DFT results

monoclinic ZrO2, space group P21/c, with Si on 3.12% and Ce on 3.12% of cation sites, 0 GPa, Zr30SiCeO64 quasirandom supercell, single configuration | r2SCAN+rVV10 | Si effective coordination number 4.0 | mean bond length around Si 1.670 Å | Zr effective coordination number 6.6 | mean bond length around Zr 2.138 Å | Ce effective coordination number 6.5 | mean bond length around Ce 2.245 Å